DFT results

a free-standing (112) film of 3 cation layers cut from tetragonal (P42/nmc) HfO2, indexed on a 3.6 × 3.6 × 5.2 Å cell, bare, held to its symmetry
functional: r2SCAN+rVV10
remark: not checked against measurements
relative energy of the parent bulk polymorph, referenced to bulk monoclinic P21/c: 127.8 meV per cation

free-standing ZrO₂ slab (parent phase: polar orthorhombic Pca21, orientation: (001), cation layers: 4), polar axis ∥ c, bare, relaxed in-plane cell, as-cut areas, +/− faces defined by as-cut P
functional: one-shot HSE06 on r2SCAN+rVV10 orbitals and geometries
remark: not checked against measurements
relative energy of the parent bulk polymorph, referenced to bulk monoclinic P21/c: 62.4 meV per cation

free-standing Hf₀.₅Zr₀.₅O₂ slab (parent phase: polar orthorhombic Pca21, orientation: (111), cation layers: 5), polarization along c, Hf and Zr on alternating planes, (1×2) surface cell of 91 Å² with 3 extra F⁻ on the positive side and 3 F on O sites on the negative side
functional: LDA on r2SCAN+rVV10 geometries
remark: not checked against measurements
relative energy of the parent bulk polymorph, referenced to bulk monoclinic P21/c: 43.3 meV per cation
vacuum level of the positively polarized surface relative to the negatively polarized surface: 0.52 eV